binary-encounter-Bethe (BEB) theory on G0W0 levels//ωB97X-D3(BJ) run on gaseous CrOCl3, name: trichlorooxochromium (remark: not checked against measurements) finished: electron-impact ionization rate coefficient (Maxwellian electrons, kT = 2 eV) = 2e-16 m³/s, electron-impact ionization rate coefficient (Maxwellian electrons, kT = 3 eV) = 2.1e-15 m³/s, electron-impact ionization rate coefficient (Maxwellian electrons, kT = 5 eV) = 1.6e-14 m³/s, electron-impact ionization rate coefficient (Maxwellian electrons, kT = 10 eV) = 9.4e-14 m³/s
r2SCAN ΔSCF on r2SCAN+rVV10 geometries run on am-Al2O3 with a surface OH concentration of 7.2 per nm², C atom (in C11H24N3Zr; bonded to 3 H and N; one of 6 alike) of reacted ZrCp(NMe2)3 (turned into C11H24N3Zr (with H from the slab, on O)), surface coverage 0.45 nm⁻² (remark: its lab check passed, but had no case like this; one small patch, and a learned potential made the glass; the surface is metastable, as it has a lower form; other products may be lower) finished: core-level C 1s binding energy (from the vacuum level of the adsorbate-free surface, calibrated to one measured line) = 290.82 eV
HSE06 run on Mg on Hf's site near the interface of monoclinic HfO2(001) on amorphous SiO2, site bonded to 7 O atoms, 1.2 Å on the monoclinic HfO2 side of interface 2 (remark: one site in one model; this method missed its lab check) finished: isotropic O-17 hyperfine coupling of the atom with the most spin (charge state -1) = -46.2 MHz
r2SCAN run on Mn-doped 3C-SiC (F-43m) with 3.12% of the C sites substituted (1.5×10²¹ cm⁻³), supercell with periodic neutral dopants, lattice constants from r2SCAN for the undoped host, m site, no spin-orbit (remark: not checked against measurements; another form is close in energy, and other methods may prefer it) finished: shift on doping of the fourth-lowest level into which the conduction band edge splits (minority spin) = 0.422 eV, spectral weight of the fourth-lowest level into which the conduction band edge splits (minority spin) = 37 %